| compound | space group | case | theory | remark | result |
|---|---|---|---|---|---|
| diamond-cubic Ge | - | substitutional Y dopant (Y(Ge)), at the measured lattice, charge 0, spin 1/2, about C3v symmetry, nucleus: Ge with 4 Ge at 2.43 to 2.61 Å and 1 Y at 2.92 Å, 5.68 Å from the atom with the most spin, mean of 3 alike | r2SCAN on HSE06 geometries | this charge is never the stable one; probably depends on the cell's size; sensitive to the k-mesh | spin-up minus spin-down electron count in the atom's Voronoi cell 0.032 electrons |
| ML SiS (structure type: SnS) | - | undistorted form, cell fixed to the polar phase | PBEsol | not checked against measurements; the gap closes away from the polar form, so it's sensitive to the k-mesh; the gap closes, so it's sensitive to the k-mesh | E − E_polar 950.37 meV per 4-atom cell |
| bare β-Ga2O3(010) | - | surface O atom (bonded to 2 Ga, and to B of the adsorbate; 0.2 Å above the adsorbate-free surface's top heavy atom) beside reacted BCl3 (split into BCl2 (on Ga and O) and Cl (on Ga)), coverage 0.73 per nm² | r2SCAN ΔSCF on r2SCAN+rVV10 geometries | its lab check passed, but had no case like this; the surface is metastable, as it has a lower form; other products may be lower | O 1s core ionization energy (relative to the vacuum level of the surface with no adsorbate, calibrated using one experimental peak) 538.26 eV; EB(O 1s) − EB(substrate O 1s) 1.92 eV; initial-state contribution to the O 1s core-level shift relative to the substrate peak 1.82 eV; screening component of the substrate-referenced oxygen 1s binding-energy shift 0.10 eV |
| cubic BAs | F-43m | stretched equally in all directions within (110), thickness unconstrained | r2SCAN | - | through-thickness strain at 12% equibiaxial strain -1.4 %; through-thickness strain at 14% equibiaxial strain -1.5 %; through-thickness strain at 16% equibiaxial strain -1.6 %; through-thickness strain at 18% equibiaxial strain -1.6 %; through-thickness strain at 20% equibiaxial strain -1.7 % |
| reaction SiH3N(CH3)2* → SiH2N(CH3)2* + H* on Si-terminated PtSi(011) (axes b < a < c) precovered with 3.8 PF3 per nm² | - | periodic surface cell of 1.58 square nanometres | RPBE//rev-vdW-DF2 | counts from the reactant's rearranged layer | transition-state destabilization relative to the clean surface, both energies referenced to the gas (positive = less stable) 1.06 eV |
| a-SiO2 on (-201)-oriented β-Ga2O3 | - | O atom (bonded to 3 Si at 1.77 to 1.79 Å; 4.8 Å from the defect's centre; 4.2 Å into the amorphous SiO2 from the interface) at an O vacancy (charge +2; 1.3 Å into the amorphous SiO2 from the interface) in a stack | HSE06 | one small model of the interface; includes a wider rearrangement of the stack; atoms move off their sites | net charge on O from ground-state IAO population analysis -0.85 e |
| hydrogen-free diamond(100) (2×1) symmetric-dimer surface | - | C atom (in CH3O; bonded to 3 H and O) of reacted MeOH (split into CH3O (on C) and H (on C)), θ = 0.99 nm⁻² | HSE06 ΔSCF on r2SCAN+rVV10 geometries | other products may be lower | C 1s core ionization energy (relative to the vacuum level of the surface with no adsorbate, calibrated using one experimental peak) 291.70 eV; EB(C 1s) − EB(substrate C 1s) 0.70 eV |
| the transition state of the gas-phase oxidative addition IrCp(CO) + HBr → IrHCpBr(CO) | - | triplet path | ωB97X-D3(BJ) | - | breaking bromine–hydrogen bond distance 1.80 Å; breaking-bond Br-H MBO 0.39; interatomic distance R(Ir-Br) of the incipient bond 3.19 Å; MBO(Ir···Br) for the bond being formed 0.23; interatomic distance R(Ir-H) of the incipient bond 1.69 Å; MBO(Ir···H) for the bond being formed 0.56 |
| amorphous InGaZnO_x (In/Ga/Zn molar ratio 1/1/2) | - | Zn atom (with a share of the trapped electrons; neighbours O at 1.91, 1.95 and 2.02 Å; nearest metal In at 2.60 Å; 2.06 Å from the defect) at an O vacancy with one H 3.1 Å away (charge -1; as H on metal; the missing O was bonded to 2 Ga and 1 Zn; the metals nearest to the vacant site are In at 1.8 Å, Zn at 2.1 Å, Ga at 2.7 Å, In at 3.0 Å and Ga at 3.1 Å) | r2SCAN ΔSCF | not checked against measurements; a learned potential made the glass; it may ionize in a larger cell; metals trap two of the electrons, and in HSE06 such forms are almost never as stable as charge +1; without the cell's charged background, about 0.2 eV higher per unit of positive charge | EB(Zn 2p) − ⟨EB(Zn 2p, defect-free film)⟩ -0.37 eV |
| (0001)-oriented β-Si3N4 with 6.0 NH2 and 6.0 NH surface species per nm² | - | band of the antisymmetric N-H stretch of weakly hydrogen-bonded NH2 bonded to Hf and Si (one mode per cell) at the reacting site before the step N-Hf(NH2)(NEtMe)2* + NH3 → N-Hf(NH2)2(NEtMe)* + HNEtMe (earlier: Hf(NEtMe)4 binds at N-H and loses NEtMe as HNEtMe, then NH3 replaces the grafted group's NEtMe with NH2, releasing HNEtMe), slab model with a cell area of 1.5 nm² | r2SCAN+rVV10 | not checked against measurements | IR intensity per cell from the dynamic dipole normal to the surface 0.2 km/mol |
| amorphous In-Zn-O with In:Zn = 1:3 | - | O atom (bonded to 2 In and 2 Zn; 3.16 Å from the defect) at an O vacancy holding one H (charge +1; as H on metal; the missing O was bonded to 1 In and 3 Zn; nearest metals Zn at 1.7 Å, Zn at 2.2 Å, In at 2.2 Å, Zn at 2.5 Å and Zn at 3.2 Å) | LAK on r2SCAN geometries | such values missed their lab check; a learned potential made the glass | ¹⁷O quadrupole coupling C_Q (eQV_zz/h) -1.35 MHz |
| the aqueous cleavage of the Ge-O bond of Ge(OH)3-OSiH3 (a cluster model of SiGe's oxide) by water | - | 6 further explicit waters, in pure water, associative path | ωB97M-V/C-PCM//B3LYP-D4 | this method missed its lab check | effective activation Gibbs energy at 25 °C (maximum rise above the lowest preceding minimum, reactants included) 43.4 kJ mol⁻¹; log10 of the per-bond transition state theory rate in s⁻¹ at 25 °C in pure H2O 5.2 |
| amorphous In-Ga oxide (In:Ga = 2:1) | - | In atom (bonded to 6 O at 2.08 to 2.31 Å), defect-free, quenched sample 5 | r2SCAN with semicore states | such values missed their lab check, which had only other elements; a learned potential made the glass | ¹¹⁵In NQCC (C_Q) -281 MHz |
| unsupported (011) nanosheet comprising 8 cationic layers of orthorhombic Pca21-Hf0.5Zr0.5O2 | - | polarization along the c axis, alternating Hf/Zr layers, coverage of 1 HCl per 37 Å² on each surface | r2SCAN+rVV10 | not checked against measurements; the bare film is only metastable; it may have no barrier to the lower form; sensitive to the arrangement of H; only metastable | ionisation potential shift relative to the clean slab (measured from the bulk valence band maximum, averaged over the two faces) 2.05 eV |
| amorphous-phase GeSe2 | - | one N2 molecule, most favorable site in one cell, center to nearest glass atom 1.89 Å before insertion, shortest contact after insertion 3.34 Å for N–Se | r2SCAN on r2SCAN+rVV10 geometries | not checked against measurements; a learned potential made the glass; counted from a lower form of the glass | solution energy (relative to the free gas, negative if bound) 0.03 eV |
| diamond cubic Si | Fd-3m | Ga–Mn defect pair (Ga(Si)–Mn(i)), charge 0, spin 2, about Cs symmetry, nucleus: Si with 3 Si at 2.34 to 2.39 Å, 1 Ga at 2.45 Å and 1 Mn at 2.77 Å, 2.77 Å from the atom with the most spin | r2SCAN on HSE06 geometries | the isotropic part lacks core polarization | ²⁹Si a_iso -6.62 MHz; axial spin-dipolar term b of the ²⁹Si A-tensor (A∥ = a_iso + 2b) -1.08 MHz |
| wurtzite GaN | P63mc | Fe on Ga's site next to Li on Ga's site, charge +1, spin 3, about Cs symmetry, nucleus: Ga with 4 N at 1.93 to 1.95 Å, 4.54 Å from the atom with the most spin, mean of 2 alike | PBEsol on HSE06 geometries | may be spin-contaminated; not a gapped ground state in this method; the isotropic part lacks core polarization | gallium-69 contact hyperfine constant -12.1 MHz; ⁶⁹Ga anisotropic hyperfine parameter b (A∥ = a + 2b) 0.45 MHz |
| (100) crystal plane of beta-phase ZrF4, as a surface | - | reaction Zr* + 4 F* + PEt3(g) → Zr vacancy + ZrF4(PEt3)(g) at a top Zr atom (originally bonded to 6 F), in-plane supercell area: 1.54 nm2 | r2SCAN+rVV10 | not checked against measurements | overall reaction energy, normalised to the number of atoms removed 2.46 eV |
| amorphous In-Ga-Zn oxide (In:Ga:Zn = 2:1:2) | - | H atom (neighbours Ga at 1.68 Å (which has 4 O), Ga at 1.89 Å (4 O); nearest O at 2.56 and 2.60 Å) at an O vacancy holding one H (charge 0; as H on metal; the missing O was bonded to 2 In and 1 Ga; nearest metals Ga at 1.6 Å, In at 1.7 Å, Ga at 3.3 Å, In at 3.4 Å and Zn at 3.5 Å) | r2SCAN | a learned potential made the glass; it may ionize in a larger cell; this form is never the stable one in HSE06 | s-orbital spin population in the atom's PAW sphere 0.024 electrons |
| m-HfO2 | - | Y–Li defect pair (Y(Hf)–Li(i)), defect charge +1, electron spin 1/2, point symmetry ~C1 | DD-PBE0 on HSE06 geometries | a lower, rearranged state exists | sum of Hf atomic spin populations -0.03 electrons; sum of Li atomic spin populations 0.00 electrons; sum of O atomic spin populations 1.04 electrons; sum of Y atomic spin populations 0.00 electrons |
| alpha-As2Se3 | - | Pt-for-As substitution (Pt(As)), Wyckoff position 4e, coordinated by 3 Se at 2.42 Å on average | r2SCAN+rVV10 | the spin is unsure | number of unpaired electrons (q = +1) 0.0; number of unpaired electrons (q = 0) 1; number of unpaired electrons (q = -1) 0.0; number of unpaired electrons (q = -3) 0.0; on-site magnetic moment of Pt in the 0 charge state, integrated over the PAW sphere 0.33 Bohr magnetons |
| grain-boundary diffusion of P in the fcc Ir Σ5 (001) twist boundary | - | - | PBEsol | the same calculation in r2SCAN missed its lab check | segregation energy relative to the most stable site in bulk Ir (negative = favourable) -1.51 eV |
| α-cristobalite SiO2(101) with a single-silanol density of 4.9 nm⁻² | - | reaction O-H* + SnCl4 → O-SnCl3* + HCl (first ligand exchange), computational cell spanning 1.63 nm^2 | HSE06-D3(BJ)//r2SCAN+rVV10 with a ωB97M-V cluster correction | not checked against measurements | E(pre-reaction complex) − E(surface) − E(gas-phase reactant) -0.71 eV; E(separated products) − E(separated reactants) 0.14 eV; pre-desorption reaction energy E_rxn (vs. separated reactants) -0.21 eV; gaseous product desorption energy 0.35 eV |
| clean Al(111) surface | - | Al atom (bonded to O and 2 C) of intact adsorbed AlMe2(OiPr), θ = 0.91 nm⁻² | r2SCAN+rVV10 | - | aluminum–oxygen bond length 1.85 Å; aluminum–carbon bond length 1.97 Å; height relative to the topmost heavy atom of the surface before adsorption 2.6 Å |
| AlN(0001) with 0.75 F per top-layer Al atom | - | surface Al atom (bonded to 3 N, and to O of the adsorbate; 1.8 Å below the adsorbate-free surface's top heavy atom) beside intact adsorbed H2O, θ = 1.00 nm⁻² | r2SCAN on r2SCAN+rVV10 geometries | the slab has an unscreened polarization field; a bond of the surface opens | Al Bader charge (ground state) 2.42 e; Bader charge on core-ionised Al, counting the hole's positive charge 2.75 e |
| rock-salt MgO | - | Al–vacancy defect pair (Al(Mg)–V(Mg)), charge 0, spin 1/2, about Cs symmetry, nucleus: Mg with 6 O at 2.00 to 2.22 Å, 2.22 Å from the atom with the most spin | r2SCAN on HSE06 geometries | HSE06, which gave the structure, may spread the hole too far; its structure isn't quite that of the measured centre; the isotropic part lacks core polarization | isotropic hyperfine constant a(²⁵Mg) 4.24 MHz; b(²⁵Mg) = (A∥ − a)/2 -0.63 MHz |
| the aqueous cleavage of the Si-C bond of Si(OH)3-CH3 (a cluster model of a low-k organosilicate) by HF | - | no further explicit waters, etchant at 1 mol/L, associative path | PBE0-D3(BJ)/SMD//B3LYP-D4 | this method missed its lab check | reactant-complex free energy at 25 °C, referenced to the free reactants 0.5 kJ mol⁻¹; activation free energy ΔG‡ from the isolated reactants to TS1 at 25 °C (H transfer with formation of the Si-F bond) 100.6 kJ mol⁻¹; G_rel of the intermediate (adduct, 25 °C, separated reactants as reference) 59.8 kJ mol⁻¹; Gibbs energy at 25 °C of the second transition state, where the Si–C bond is cleaved and hydrogen is transferred, referenced to infinitely separated reactants 152.4 kJ mol⁻¹; Gibbs energy ΔG of the post-reactive complex relative to the reactants at infinite separation (25 °C) -105.4 kJ mol⁻¹ |
| MoI4 + (CH3)3CNH2 → Mo((CH3)3CNH)I3 + HI (protonolysis, gas phase) | - | - | ωB97M-V//ωB97X-D3(BJ) | this method missed its lab check on activation energies | activation enthalpy at 298 K relative to the separated reactants on the triplet surface 42.8 kJ mol⁻¹ |
| amorphous Al2O3 between TaN(001) electrodes with 4.8 more O per nm² | - | Ta atom (bonded to 1 C at 1.82 Å and 5 N at 2.14 to 2.67 Å; bonded to the added C; 0.3 Å outside the electrode's outer plane) at C on O's site (2.1 Å into the amorphous Al2O3 from the electrode's outer plane) in a stack | r2SCAN ΔSCF | atoms' shifts narrowly missed their lab check; one small model of the interface; the stack has a lower, rebuilt form | Ta 4f chemical shift with respect to TaF5 vapour (solid's binding energy from the Fermi level, vapour's from the vacuum level) -12.48 eV; EB(Ta 4f) − mean EB(Ta 4f, defect-free electrode interior) -0.74 eV |
| alpha-Al2O3 | R-3c | F on O's site next to Y on Al's site, charge 0, spin 1/2, about C1 symmetry, nucleus: F with 2 Al at 1.72 to 1.86 Å and 1 Y at 2.12 Å, part of the defect, 2.12 Å from the atom with the most spin | HSE06 | this charge is never the stable one; in a test radical the isotropic part was over 25% off the all-electron value | smallest-magnitude ¹⁹F HFC tensor principal component 468 MHz; intermediate-magnitude principal value of the ¹⁹F hyperfine tensor 473 MHz; principal fluorine-19 hyperfine coupling of greatest magnitude 715 MHz; core-polarisation correction to a_iso(¹⁹F) -44.5 MHz |
| bare Pt(111) | - | F atom (in ClF; bonded to Cl) of reacted ClF3 (split into ClF (on Pt) and 2 × F (on Pt)), coverage 0.94 per nm² | r2SCAN ΔSCF on r2SCAN+rVV10 geometries | not checked against measurements; other products may be lower | ΔEB(F 1s) + Φ(adsorbate-free surface), relative to the average over 3 F bonded to Cl in gaseous ClF3 -4.26 eV; initial-state part of the F 1s shift (relative to F bonded to Cl in gaseous ClF3, a mean over 3 such atoms, after adding the adsorbate-free surface's work function) -0.42 eV; final-state (screening) part of the F 1s shift (relative to F bonded to Cl in gaseous ClF3, a mean over 3 such atoms, after adding the adsorbate-free surface's work function) -3.84 eV |
| amorphous InGaZnO_x (In/Ga/Zn molar ratio 10/1/1) | - | In atom (bonded to 6 O; 3.83 Å from the defect) at interstitial H (charge -1; as H on metal; nearest metals In at 1.7 Å, Zn at 2.2 Å, Ga at 3.0 Å, In at 3.1 Å and In at 3.5 Å) | r2SCAN | not checked against measurements; a learned potential made the glass; usually not the lowest form at this charge; includes a lasting rearrangement of the glass; without the cell's charged background, about 0.2 eV higher per unit of positive charge; with the core hole its sign may differ | initial-state In 1s core-level shift (CLS) from the mean In binding energy in the defect-free film -0.05 eV; In 1s binding energy shift in the initial-state approximation, relative to the same atom without the defect -0.03 eV |